First-principles data

Within r²SCAN, GaB (space group P-3) (no spin) is found to have a density of 5.38 g/cm³, a cohesive energy of 4.21 eV/atom and a states at Fermi level of 0.23 per eV per atom.

Within r2SCAN+U, Fe3AsO6 (space group Cm) is found to have a magnetisation with spins free to turn of 0.00 T and a net moment per magnetic atom with spins free to turn of 0.00 μB.

A (110)-oriented surface of MoTiLaSrO6 (space group Pmmm) was studied in r²SCAN (remark: perhaps lowered by a distortion), where its surface energy equals 1.57 J/m².

Fe2BaO4 (space group I4_1/a) was studied in HSE, where its mean altermagnetic splitting in HSE06 equals 0.277 eV.

FeRe2B6 (space group P6_3/mmc) was studied in r²SCAN, where its formation energy equals -0.34 eV per atom.

Fe12V5O30P (space group C2) was studied in r2SCAN+U, where its energy above competing phases equals 46 meV/atom.

Within r²SCAN, MoPdBa2Te4 (space group P1) is found to have a formation energy of -1.15 eV per atom.

TiY3O6 (space group Ia-3) was studied in r2SCAN+U, where its formation energy equals -3.72 eV per atom.

Ni2ZnGe (space group Fm-3m) was studied in r²SCAN, where its bulk modulus equals 177 GPa.

Within HSE, CrKTe2 (space group Fd-3m) is found to have a calculated band gap of 0.48 eV.

Within HSE, Ba4CoS5 (space group P21/m) is found to have a magnetic moment of 0.00 μB per atom.

Within r²SCAN, TiOs2Ge (space group Fm-3m) is found to have a formation energy of -0.43 eV per atom.

ordered Hf0.5Ti0.5CrMn (space group Imm2) was studied in r²SCAN (remark: the magnetic order is undecided), where its magnetic moment equals 0.01 μB per atom.

Fe3VScY (space group P6_3mc) was studied in r²SCAN, where its density equals 5.92 g/cm³, its energy above competing phases equals 103 meV/atom, its cohesive energy equals 4.48 eV/atom and its states at Fermi level equals 0.76 per eV per atom.

CuW (space group Fd-3m) was studied in r²SCAN, where its volume equals 14.3 Å³ per atom.

CoMn3Ge (space group P2_13) was studied in r²SCAN, where its formation energy equals -0.15 eV per atom.